First-principles data

When the reaction Co(CO)3(NO)(g) + Al(CH3)3(g) → CoAl(s) + HCN(g) + 4 CO(g) + 5/2 H2(g) + CH3(g) is calculated with r2SCAN+rVV10//rev-vdW-DF2 (remark: this method missed its lab check, putting depositions too far uphill), the electronic reaction energy is 4.91 eV, the reaction free energy with each gas at 1 bar (200 °C) is 0.26 eV, the reaction free energy with each gas at 1 bar (300 °C) is -0.55 eV and the reaction free energy with each gas at 1 bar (400 °C) is -1.36 eV.

We ran RPBE//rev-vdW-DF2 on the reaction Ta(CH3O)5(g) + 2 SiH3N(CH3)2(g) → TaSi2(s) + 2 CH3NCH2(g) + 5 CO(g) + 23/2 H2(g) (remark: this method missed its lab check, putting depositions too far uphill) and found that its electronic reaction energy is 11.36 eV, its reaction free energy with each gas at 1 bar (200 °C) is -0.38 eV, its reaction free energy with each gas at 1 bar (300 °C) is -2.34 eV and its reaction free energy with each gas at 1 bar (400 °C) is -4.31 eV.

We ran optB88-vdW//rev-vdW-DF2 on the reaction MoOF4(g) + 2 Al(CH3)3(g) → Mo(s) + 2 Al(CH3)F2(g) + CO(g) + 3 CH4(g) (remark: this method missed its lab check, putting depositions too far uphill) and found that its electronic reaction energy is -4.06 eV, its reaction free energy with each gas at 1 bar (200 °C) is -5.72 eV, its reaction free energy with each gas at 1 bar (300 °C) is -6.06 eV and its reaction free energy with each gas at 1 bar (400 °C) is -6.39 eV.

We ran r2SCAN+rVV10//rev-vdW-DF2 on the reaction Co(CO)3(NO)(g) + 2 SiH3CH3(g) → CoSi2(s) + 3 CO(g) + 2 H2(g) + NO(g) + 2 CH4(g) (remark: this method missed its lab check, putting depositions too far uphill) and found that its electronic reaction energy is 1.47 eV, its reaction free energy with each gas at 1 bar (200 °C) is -1.55 eV, its reaction free energy with each gas at 1 bar (300 °C) is -2.14 eV and its reaction free energy with each gas at 1 bar (400 °C) is -2.73 eV.